Calculated properties

gaseous Cr(CO)4⁻, doublet, anion of: tetracarbonylchromium; ωB97M-V//ωB97X-D3(BJ); quartet–doublet electronic energy gap (EQ − ED): 0.25 eV
gaseous OsBr4⁺, doublet, cation of: osmium tetrabromide; B2GP-PLYP-D3(BJ)//ωB97X-D3(BJ); quartet–doublet electronic energy gap (EQ − ED): 0.26 eV
gaseous NiCl2(NH3)⁺, doublet, cation of: amminedichloronickel; B2GP-PLYP-D3(BJ)//ωB97X-D3(BJ) (remark: a ground state's spin is unsure); quartet–doublet electronic energy gap (EQ − ED): 0.11 eV
gaseous RuOF, name: fluorooxoruthenium; PBE0-D3(BJ)//ωB97X-D3(BJ) (remark: a ground state's spin is unsure); quartet–doublet electronic energy gap (EQ − ED): 0.09 eV